First-principles data

According to r2SCAN+rVV10, a vacuum-separated HfO2 (101) slab containing 6 cation planes and constructed from the tetragonal structure (space group P42/nmc) (indexed on a 3.6 × 3.6 × 5.2 Å cell, 1×2 cell, bare, doped with 2 Al for Hf and 1 O vacancy per 89 Å² cell, dopants in the outermost cation layer) (remark: not checked against measurements) has a site-averaged aluminum effective coordination number of 4.4, an average bond length around aluminum of 1.831 Å, an average Bader charge of Al of 2.49 e, a minimum Al–Al separation of 4.46 Å, a min. V_O–Al spacing of 1.97 Å and a mean bond-vector change far from the dopant atoms of 0.15 Å.

At the r2SCAN+rVV10 level, a vacuum-separated ZrO2 (101) slab containing 6 cation planes and constructed from the tetragonal structure (space group P42/nmc) (indexing cell 3.6 × 3.6 × 5.2 Å, adsorbates: none, defects per 45 Å² cell: 2 Al_Zr and 1 V_O, dopant location: middle layers) (remark: not checked against measurements; the doped film is only metastable) shows a site-averaged aluminum effective coordination number of 4.0, an average bond length around aluminum of 1.800 Å, an average Bader charge of Al of 2.49 e, a minimum Al–Al separation of 5.45 Å, a min. V_O–Al spacing of 2.69 Å and a mean bond-vector change far from the dopant atoms of 0.15 Å.